Simulation summary

When an O atom (bonded to 1 In and 2 Ga; 3.40 Å from the defect) at an O vacancy (charge +2; the missing O was bonded to 1 In and 2 Zn; nearest metals In at 2.2 Å, Zn at 2.4 Å, Zn at 2.5 Å, Ga at 2.7 Å and Ga at 2.8 Å) in amorphous-phase InGaZnO₄ is calculated with LAK on r2SCAN geometries (remark: such values missed their lab check; a learned potential made the glass), the oxygen-17 quadrupolar coupling C_Q is 5.09 MHz.
When a C atom (in CH3O; bonded to 3 H and O) of reacted Hf(OMe)4 (split into C3H9HfO3 (on O and Si) and CH3O (on Si)) on dried a-SiO₂ with strained, exposed Si atoms and 1.4 free OH groups per nm² (θ = 0.69 nm⁻²) is calculated with r2SCAN on r2SCAN+rVV10 geometries (remark: one small patch, and a learned potential made the glass; the surface is metastable, as it has a lower form; other products may be lower), the Bader atomic charge q(C) in the electronic ground state is 0.49 e, the final-state Bader charge of C, including the core-hole charge is -0.57 e and the number of electrons gained by the adsorbate on core-hole formation from Bader analysis, which overestimates the charge transfer is 0.08.